Simulation summary

Crystal; System; Functional; Remark; log₁₀ of the uptake-rate ratio of TiN(100) to Al2O3 at 150 °C
bare TiN(100) surface versus an amorphous Al2O3 surface with 7.2 OH per nm²; "initial uptake of bis(tert-butylimido)bis(dimethylamido)molybdenum after the inhibitor aniline (100 Pa; a layer with a one-molecule gap in each cell wherever it stays), precursor pressure at the surface 10 Pa"; transition-state theory on r2SCAN+rVV10 (no better than guessing on published processes); "this method missed its lab check on sticking probabilities; first steps on ideal surfaces, not a film's selectivity; one patch of a glass that a learned potential made; the slab has a lower form; this approach missed its lab check on selectivity; uptake on TiN(100) is rough"; -25.0